Computed values

PBEsol run on Ca-doped tetragonal (P42/nmc) Hf0.5Zr0.5O2 with Ca on 3.12% of cation sites and compensating vacancies on 1.56% of O sites, clamped to the polar phase's (111) plane at +1% biaxial strain, in its own lowest orientation, one quasi-random Zr16Hf15CaO63 cell (remark: not checked against measurements; the tetragonal cell is distorted, and is tetragonal only on average) finished: average high-frequency dielectric constant ε_∞ = 5.28
r2SCAN+rVV10 run on polar Pca2₁ HfO2 containing La on 12.5% of cation sites together with compensating O-site vacancies on 3.12% of O sites, stress-free, one quasi-random Hf28La4O62 cell (remark: not checked against measurements) finished: average high-frequency dielectric constant ε_∞ = 4.66